| compound | space group | system | theory | remark | ²⁹Si isotropic hyperfine coupling constant [MHz] | ²⁹Si anisotropic hyperfine parameter b (with A∥ = a + 2b) [MHz] |
|---|---|---|---|---|---|---|
| 4H-silicon carbide | - | F substituting for C (F_C), 4H polytype, charge +2, spin 1/2, on the quasi-cubic site of C, about Cs symmetry, nucleus: Si with 4 C at 1.87 to 1.89 Å, 3.08 Å from the atom with the most spin | r2SCAN on HSE06 geometries | this charge is never the stable one; the isotropic part lacks core polarization | -27.0 | -0.77 |
| diamond cubic Si | Fd-3m | Sb on Si's site next to a vacancy of Si, charge -2, spin 1/2, about D3d symmetry, nucleus: Si with 4 Si at 2.36 to 2.37 Å, 6.06 Å from the atom with the most spin, mean of 6 alike | PBEsol on HSE06 geometries | probably depends on the cell's size; sensitive to the k-mesh; the isotropic part lacks core polarization | -9.72 | -0.87 |
| beta-Si3N4 | P63/m | Al on Si's site next to interstitial H, charge -1, spin 1/2, about Cs symmetry, nucleus: Si with 4 N at 1.70 to 1.75 Å, 3.0 Å from the atom with the most spin, mean of 2 alike | r2SCAN on HSE06 geometries | this charge is never the stable one; the isotropic part lacks core polarization | 1.64 | -0.68 |
| sinoite (disilicon dinitride oxide) | - | vacant N site (Va_N), charge -2, spin 1/2, about C1 symmetry, nucleus: Si with 1 O at 1.64 Å and 3 N at 1.68 to 1.75 Å, 3.24 Å from the atom with the most spin | PBEsol on HSE06 geometries | the isotropic part lacks core polarization | -65.6 | -2.96 |